Calculated properties

carbon-doped oxide (SiCOH) with one CH3 per Si (amorphous Si₂₂C₂₂O₃₃H₆₆ model), one H2O molecule, lowest-energy site in one cell, centered 2.29 Å from the nearest atom of the pristine glass, shortest contact H–O 2.09 Å by r²SCAN on r²SCAN+rVV10 geometries (remark: not checked against measurements; the glass is a bond-switching model) → E_sol (vs. free gas, < 0 if bound) -0.31 eV
clean GaN(101̄0) surface, C atom (in C2H6ClSi; bonded to 3 H and Si; one of 2 alike) of reacted SiMe3Cl (split into C2H6ClSi (on Ga and N) and CH3 (on Ga)), adsorbate coverage of 1.01 per nm² by PBEsol ΔSCF on r²SCAN+rVV10 geometries (remark: its lab check passed, but had no case like this; other products may be lower) → BE(C 1s) relative to E_vac of the surface prior to adsorption (single-line experimental calibration) 289.40 eV
dissociative ionization of gaseous CF₂Cl into CFCl + F⁺ + 2 e⁻ by electron impact by ωB97M-V//ωB97X-D3(BJ) (remark: not checked against measurements) → thermodynamic energy threshold E_thr at 0 K 21.34 eV
unpassivated, adsorbate-free p(2x2) Si₀.₅Ge₀.₅(100) with buckled surface dimers, BCl3 adsorbed, cell footprint 1.22 nm² by optB88-vdW//r²SCAN+rVV10 (remark: not checked against measurements; one random arrangement of the alloy) → non-dissociative adsorption energy (negative if bound) -0.50 eV
bare NiAl(110), O atom (bonded to C, and to 2 Al of the surface) of intact adsorbed acetone, coverage 1.08 per nm² by RPBE ΔSCF on r²SCAN+rVV10 geometries (remark: not checked against measurements) → core-level O 1s binding-energy shift (relative to O bonded to C in gaseous acetone, after adding the adsorbate-free surface's work function) -1.95 eV
a-InGaZnO (In:Ga:Zn = 1:3:6), Zn atom (bonded to 4 O; 3.90 Å from the defect) at an O vacancy holding one H (charge -1; as H on metal; the missing O was bonded to 1 In, 2 Ga and 1 Zn; nearest metals Ga at 1.7 Å, Ga at 1.7 Å, Zn at 1.9 Å, In at 2.6 Å and Ga at 3.2 Å) by DFT (r2SCAN) (remark: such values missed their lab check; a learned potential made the glass; metals trap two of the electrons, and in HSE06 such forms are almost never as stable as charge +1) → nuclear quadrupole coupling constant C_Q of ⁶⁷Zn -28.9 MHz, electric field gradient asymmetry parameter 0.45
Si, complex formed by B on a lattice site and interstitial Co, charge 0, spin 1, about C3v symmetry, nucleus: Si with 1 B at 2.09 Å and 3 Si at 2.39 Å, 4.26 Å from the atom with the most spin by hybrid DFT (HSE06) (remark: the isotropic part lacks core polarization) → isotropic ²⁹Si hyperfine parameter A_iso 4.23 MHz, A_dip(²⁹Si) (A∥ = A_iso + 2A_dip) -0.19 MHz
amorphous Si₄₀O₇₀ (SiOₓ, x = 1.75), reaction Si-O + HF → Si-F + H-O of one molecule with one Si-O bond, typical-bond average, N = 3 by rev-vdW-DF2 on r²SCAN+rVV10 geometries (remark: the same calculation in r2SCAN+rVV10 missed its lab check on reaction energies; the glass is a bond-switching model; at some sites the attacked bond doesn't fully break) → energy of reaction from the separated gas molecule and glass, negative when energetically favored 0.60 eV
amorphous Ga2O3, O atom (neighbours Ga at 1.84 Å (which has 4 O), Ga at 1.87 Å (4 O), Ga at 2.22 Å (5 O); 2.76 Å from the defect) at an O vacancy holding one H (charge 0; as H on metal; the missing O was bonded to 3 Ga; nearest metals Ga at 1.8 Å, Ga at 2.0 Å, Ga at 2.1 Å, Ga at 3.2 Å and Ga at 3.4 Å) by HSE06 on r²SCAN geometries (remark: a learned potential made the glass; this form is never the stable one in HSE06) → integrated s spin density within the atom's PAW sphere 0.004 electrons, p component of the local spin magnetization in the PAW sphere 0.027 electrons
model native oxide of Cu: Cu₂O(100), bridging OH coverage 5.6 per nm², reaction O-H* + Ru(C6H6)(chd) → O-Ru(chd)(C6H6·H)* (Ru(C6H6)(chd) = (benzene)(1,3-cyclohexadiene)ruthenium), cell footprint 1.43 nm² by HSE06-D3(BJ)//r²SCAN+rVV10 (remark: r2SCAN+rVV10 missed its lab check on barriers; a lower path may exist) → activation energy from the adsorbed state 2.10 eV, TS energy relative to separated reactants 1.03 eV
ZnGaInO₄ in P2/m, #10, complex formed by antisite Ga on the Zn sublattice and antisite Zn on the Ga sublattice, Ga and Zn ordered in rows, charge +1, spin 1/2, about C1 symmetry, nucleus: O with 3 Zn at 1.96 to 2.01 Å and 1 Ga at 2.01 Å, 2.59 Å from the atom with the most spin by r²SCAN on HSE06 geometries → e²qQ/h for ¹⁷O -2.86 MHz, atomic spin population (Voronoi partitioning) 0.121 electrons
MoSi₂ in I4/mmm, #139, glide on (110) with slip vector 1/2[11̄1], slip between atomic layers 2.25 Å apart, 2% in-plane biaxial tension by PBEsol on r²SCAN geometries (remark: not checked against measurements) → γus (normal and lateral relaxation) 1955 mJ/m²
baddeleyite-type HfO₂, interstitial Au, charge +2, spin 1/2, about Ci symmetry, nucleus: Hf with 7 O at 2.04 to 2.22 Å, 2.99 Å from the atom with the most spin, mean of 2 alike by PBEsol on HSE06 geometries (remark: this charge is never the stable one) → atomic spin population (Voronoi partitioning) -0.003 electrons
ordered Hf₀.₅Zr₀.₅O₂ in Pc, #7, Al dopant on a Hf site, -1 charge state, polar o-phase, Hf and Zr ordered on alternate (001) planes by DFT (r2SCAN) (remark: such values missed their lab check) → O 1s XPS binding energy shift from the pristine host (initial-state approximation, one atom 3.3 Å away from the defect center) -0.09 eV, O 1s XPS binding energy shift from the pristine host (initial-state approximation, one atom 3.6 Å away from the defect center) -0.12 eV
Al₂O₃(0001) (α phase, clean surface), intact adsorbed AlEt3, adsorbate coverage of 0.73 per nm² by r²SCAN on r²SCAN+rVV10 geometries (remark: at best metastable, as a reacted form is lower) → adsorbate-induced vacuum level shift relative to the adsorbate-free surface -0.20 eV
amorphous InGaO_x (In/Ga = 1/1), In atom (bonded to 5 O and 1 H; to 6 O without the defect; 2.01 Å from the defect) at an O vacancy holding one H (charge +1; as H on metal; the missing O was bonded to 1 In and 2 Ga; nearest metals Ga at 1.7 Å, In at 2.2 Å, Ga at 2.8 Å, In at 3.4 Å and Ga at 3.6 Å) by DFT (r2SCAN) (remark: such values missed their lab check, which had only other elements; a learned potential made the glass; includes a lasting rearrangement of the glass) → quadrupole coupling constant C_Q of ¹¹⁵In -197 MHz, electric field gradient asymmetry parameter 0.69
amorphous In-Ga-Zn oxide (In:Ga:Zn = 2:1:1), O atom (bonded to 2 In and 1 Ga at 1.87 to 2.21 Å), defect-free, quenched sample 7 by LAK on r²SCAN geometries (remark: such values missed their lab check; a learned potential made the glass) → ¹⁷O QCC (C_Q) 5.60 MHz
gas-phase reaction HiPr-amd → CH3CH(CH3)NC(CH3)NC(CH3)CH3 + H2, HiPr-amd: N,N'-diisopropylacetamidine by CCSD(T)//PBE0-D3(BJ) (remark: not checked against measurements) → enthalpy of reaction at 298 K 97.3 kJ mol⁻¹
W, C interstitial migration, path: the lowest for long-range travel by DFT (r2SCAN) (remark: the same calculation in PBEsol missed its lab check) → lowest eigenvalue of the saddle-point elastic dipole tensor relative to the orientation-averaged ground state (positive for lattice expansion) -8.0 eV, ΔP2 (ΔP1 ≤ ΔP2 ≤ ΔP3), principal values of the saddle-point elastic dipole minus the orientation-averaged ground-state dipole, positive = expansive 7.8 eV, ΔP_max, largest principal elastic dipole of the transition state after subtracting the orientation-averaged ground-state dipole (positive for dilatation of the crystal) 7.8 eV
a-InGaZnO (In:Ga:Zn = 3:2:1), O atom (bonded to 3 In and 1 Zn; 3.97 Å from the defect) at an O vacancy holding one H (charge -1; as H on metal; the missing O was bonded to 3 In and 1 Ga; nearest metals Ga at 2.0 Å, In at 2.3 Å, In at 2.3 Å, In at 2.8 Å and Zn at 3.5 Å) by DFT (r2SCAN) (remark: such values missed their lab check; a learned potential made the glass; it may ionize in a larger cell; metals trap two of the electrons, and in HSE06 such forms are almost never as stable as charge +1; includes a lasting rearrangement of the glass) → ¹⁷O QCC (C_Q) 3.41 MHz, electric field gradient asymmetry parameter 0.53
(0001)-oriented hexagonal La₂O₃ with a hydroxylated surface carrying 10.0 OH sites per nm², O atom (in CH3O3S; bonded to S, and to 2 La of the surface; accepting an H bond from O) of the adsorbed product of the step OH* + MeSO3H → O3SMe* + H2O, adsorbate coverage of 0.83 per nm² by r²SCAN ΔSCF on r²SCAN+rVV10 geometries (remark: not checked against measurements; one of several forms of this termination; the surface is metastable, as it has a lower form; the product may have lower forms; a little less sure, as it converged slowly) → ΔBE(O 1s) relative to gas-phase MeSO3H (O bonded to S) -2.26 eV, final-state (screening) part of the O 1s shift (relative to O bonded to S in gaseous MeSO3H) -1.69 eV
an isolated pair of neutral He and Ir atoms, lowest electronic state found, classical scattering by the repulsive part of the potential, by centre-of-mass energy by scalar-relativistic r²SCAN (remark: not checked against measurements) → momentum transfer cross-section σmt at a collision energy of 100 eV 1.67 Å², momentum transfer cross-section σmt at a collision energy of 300 eV 0.906 Å², momentum transfer cross-section σmt at a collision energy of 1000 eV 0.398 Å², momentum transfer cross-section σmt at a collision energy of 3000 eV 0.160 Å²
clean Cu(111) surface versus an a-SiO₂ surface with 4.1 OH groups per nm², initial uptake of HfI4 after the inhibitor pyridine (100 Pa; a full layer wherever it stays), gas-phase precursor at a pressure of 10 Pa by transition-state theory on optB88-vdW//r²SCAN+rVV10 (no better than guessing on published processes) (remark: r2SCAN+rVV10 missed its lab check on sticking probabilities; first steps on ideal surfaces, not a film's selectivity; one patch of a glass that a learned potential made; the reference surface relaxed to a lower form; the slab has a lower form; this approach missed its lab check on selectivity; uptake on Cu(111) is rough) → decadic logarithm of the uptake rate ratio r(Cu(111))/r(SiO₂) at 150 °C 0.0, decadic logarithm of the uptake rate ratio r(Cu(111))/r(SiO₂) at 250 °C 0.0, decadic logarithm of the uptake rate ratio r(Cu(111))/r(SiO₂) at 350 °C -0.8
TlAu₅K₃ in Imma, #74, r2SCAN cell and atomic positions, with b > c > a by HSE06 + Boltzmann transport with a constant mean free path (remark: not checked against measurements) → orbital contribution to the transverse MR ratio (3-axis avg., B·λ = 100 T·nm) 4.6 %, orbital contribution to the transverse MR ratio (3-axis avg., B·λ = 1000 T·nm) 91 %, orbital Δρ∥/ρ0 averaged over three axes at Bℓ = 100 T·nm 2.9 %, orbital Δρ∥/ρ0 averaged over three axes at Bℓ = 1000 T·nm 35 %
the reaction cyclo[C(CH)CHCHCHCH]* + O* → cyclo[C(C)CHCHCHCH]* + OH* on Ru(0001) by r²SCAN+rVV10//rev-vdW-DF2 (remark: the same calculation in rev-vdW-DF2 missed its lab check) → barrier height from the separately adsorbed reactants 1.58 eV
*Ru(C₂H₄)Cl₃ → *RuCl₃ + *C₂H₄ on the Al-terminated (100) facet of RuAl by RPBE//rev-vdW-DF2 (remark: the program warned about an electronic state) → barrier height from the adsorbed reactant to the transition state 1.34 eV
the gas-phase reaction Hf(OMe)4(SMe2) → Hf(OMe)4 + Me2S by ωB97M(2)//PBE0-D3(BJ) (remark: not checked against measurements) → reaction enthalpy for bond cleavage at 298 K 43.0 kJ mol⁻¹
normal spinel Al₂MgO₄, Ga dopant on an Al site by DD-RSH-CAM (remark: this charge state isn't settled) → minimum Ga–O interatomic distance in charge state +2 1.86 angstrom, displacement of Ga from the lattice site in charge state +2 0.24 angstrom, minimum Ga–O interatomic distance in charge state +1 1.85 angstrom, displacement of Ga from the lattice site in charge state +1 0.22 angstrom, minimum Ga–O interatomic distance in charge state 0 1.96 angstrom, displacement of Ga from the lattice site in charge state 0 0.00 angstrom
monoclinic (P21/c) HfO2 with Pb on 9.38% of the cation sites and compensating vacancies on 4.69% of the O sites, stress-free, one quasi-random Hf29Pb3O61 cell by r²SCAN+rVV10 (remark: not checked against measurements) → shortest edge length of the pseudo-cubic unit cell 5.052 angstrom, intermediate pseudo-cubic cell parameter 5.230 angstrom, longest pseudocubic lattice parameter 5.271 angstrom
surface reaction ScBr₃(ads) + AlH₂(ads) → AlH₂Br(ads) + ScBr₂(ads) on Al/Sc-terminated Al₃Sc(111) by rev-vdW-DF2 (remark: this method missed its lab check) → barrier height from the separately adsorbed reactants 1.51 eV
amorphous In-Ga-Zn oxide (In:Ga:Zn = 1:2:1), O atom (bonded to 2 In and 2 Ga; 3.96 Å from the defect) at interstitial H (charge -1; as a hydroxyl; nearest metals Ga at 2.4 Å, In at 2.5 Å, Ga at 2.8 Å, Ga at 2.9 Å and In at 3.0 Å) by HSE06 on r²SCAN geometries (remark: such values missed their lab check; a learned potential made the glass; it may ionize in a larger cell; metals trap two of the electrons, and in HSE06 such forms are almost never as stable as charge +1; includes a lasting rearrangement of the glass) → ¹⁷O QCC (C_Q) 3.33 MHz
Ge(100)-(2×1) with OH-Ge-Ge-H dimers, all oriented the same way along the row, reaction O-H* + Ti(OiPr)4 → O-Ti(OiPr)3* + iPrOH (first ligand exchange), cell cross-section 1.28 nm² parallel to the surface by HSE06-D3(BJ)//r²SCAN+rVV10 (remark: not checked against measurements) → pre-reaction adsorption energy, negative when bound -1.35 eV, E(separated products) − E(separated reactants) -1.00 eV, reaction energy at the most stable site found, from separated reactants to separated products -1.05 eV, energy of the adsorbed products relative to the separated reactants, before desorption -1.39 eV, ΔE_des of the gaseous product 0.39 eV